Simulation summary

Ti<sub>7</sub>Ni (Im-3m) | BEEF-vdW | Poisson's ratio (Hill average) 0.396 | longitudinal speed of sound in a polycrystal 5.424 km/s | transverse speed of sound in a polycrystal 2.254 km/s | elastic Debye temperature 300.3 K